First-principles data

PBEsol predicts that ZrAgCuAl (P4mm) has a stiffness matrix element C13 of 114.5 GPa, a stiffness matrix element C33 of 147.4 GPa, a stiffness matrix element C44 of 83.63 GPa, a free-carrier plasma energy averaged over all directions of 5.034 eV, an ab-plane unscreened plasma frequency of 4.998 eV and a bare c-axis plasma frequency ω_p,c of 5.104 eV. PBEsol gives PdAuSnSb (P3m1) a stiffness matrix element C13 of 74.79 GPa, a stiffness matrix element C33 of 188.1 GPa, a stiffness matrix element C44 of 33.65 GPa, a free-carrier plasma energy averaged over all directions of 6.468 eV, an ab-plane unscreened plasma frequency of 6.894 eV and a bare c-axis plasma frequency ω_p,c of 5.518 eV.